Calculated properties

| Formula | Space group | Case | Theory | Remark | Result |
|---|---|---|---|---|---|
| L10 TiGa | - | - | RPBE + Boltzmann transport | the same calculation in r2SCAN missed its lab check | phonon-limited electrical resistivity along a at 373 K 18.1 micro-ohm cm; c-axis phonon-limited resistivity at 373 K 40.0 micro-ohm cm; phonon-limited electrical resistivity at 373 K, averaged over directions 22.1 micro-ohm cm |
| D019 Ni3Sn | - | - | RPBE + Boltzmann transport | the same calculation in r2SCAN missed its lab check | phonon-limited electrical resistivity along a at 373 K 25.1 micro-ohm cm; c-axis phonon-limited resistivity at 373 K 9.61 micro-ohm cm; phonon-limited electrical resistivity at 373 K, averaged over directions 16.3 micro-ohm cm |
| Nb2B3 | Cmcm | - | r2SCAN + Boltzmann transport | this method missed its lab check | phonon-limited electrical resistivity along a at 373 K 16.3 micro-ohm cm; phonon-limited electrical resistivity along b at 373 K 22.6 micro-ohm cm; c-axis phonon-limited resistivity at 373 K 12.2 micro-ohm cm; phonon-limited electrical resistivity at 373 K, averaged over directions 16.0 micro-ohm cm |
| Au2Be | I4/mmm, No. 139 | - | r2SCAN + SOC + Boltzmann transport | the same calculation in r2SCAN missed its lab check | phonon-limited electrical resistivity along a at 373 K 12.3 micro-ohm cm; c-axis phonon-limited resistivity at 373 K 12.7 micro-ohm cm; phonon-limited electrical resistivity at 373 K, averaged over directions 12.4 micro-ohm cm |
| MoPt | Pmma, No. 51 | - | RPBE + Boltzmann transport | the same calculation in r2SCAN missed its lab check | phonon-limited electrical resistivity along a at 373 K 26.0 micro-ohm cm; phonon-limited electrical resistivity along b at 373 K 23.3 micro-ohm cm; c-axis phonon-limited resistivity at 373 K 50.7 micro-ohm cm; phonon-limited electrical resistivity at 373 K, averaged over directions 29.6 micro-ohm cm |
| ZrAu3 | Pmmn | with the a axis shorter than b | RPBE + Boltzmann transport | the same calculation in r2SCAN missed its lab check | phonon-limited electrical resistivity along a at 373 K 45.5 micro-ohm cm; phonon-limited electrical resistivity along b at 373 K 27.1 micro-ohm cm; c-axis phonon-limited resistivity at 373 K 58.2 micro-ohm cm; phonon-limited electrical resistivity at 373 K, averaged over directions 39.5 micro-ohm cm |
| MoIr3 | P6_3/mmc, No. 194 | - | r2SCAN + Boltzmann transport | this method missed its lab check | phonon-limited electrical resistivity along a at 373 K 19.2 micro-ohm cm; c-axis phonon-limited resistivity at 373 K 18.4 micro-ohm cm; phonon-limited electrical resistivity at 373 K, averaged over directions 18.9 micro-ohm cm |
| Ni2In3 | P-3m1, No. 164 | - | RPBE + Boltzmann transport | the same calculation in r2SCAN missed its lab check | phonon-limited electrical resistivity along a at 373 K 10.6 micro-ohm cm; c-axis phonon-limited resistivity at 373 K 16.0 micro-ohm cm; phonon-limited electrical resistivity at 373 K, averaged over directions 12.0 micro-ohm cm |
| stage-1 LiC6 | - | - | RPBE + Boltzmann transport | the same calculation in r2SCAN missed its lab check | phonon-limited electrical resistivity along a at 373 K 4.83 micro-ohm cm; c-axis phonon-limited resistivity at 373 K 47.9 micro-ohm cm; phonon-limited electrical resistivity at 373 K, averaged over directions 6.90 micro-ohm cm |
| YCu2Si2 | I4/mmm, No. 139 | - | r2SCAN + SOC + Boltzmann transport | the same calculation in r2SCAN missed its lab check | phonon-limited electrical resistivity along a at 373 K 13.1 micro-ohm cm; c-axis phonon-limited resistivity at 373 K 12.8 micro-ohm cm; phonon-limited electrical resistivity at 373 K, averaged over directions 13.0 micro-ohm cm |
| CrB-type ZrAl | - | - | r2SCAN + SOC + Boltzmann transport | the same calculation in r2SCAN missed its lab check | phonon-limited electrical resistivity along a at 373 K 23.0 micro-ohm cm; phonon-limited electrical resistivity along b at 373 K 59.6 micro-ohm cm; c-axis phonon-limited resistivity at 373 K 51.3 micro-ohm cm; phonon-limited electrical resistivity at 373 K, averaged over directions 37.6 micro-ohm cm |
| ZrNi2Al5 | I4/mmm | - | r2SCAN + Boltzmann transport | this method missed its lab check | phonon-limited electrical resistivity along a at 373 K 14.4 micro-ohm cm; c-axis phonon-limited resistivity at 373 K 32.9 micro-ohm cm; phonon-limited electrical resistivity at 373 K, averaged over directions 17.7 micro-ohm cm |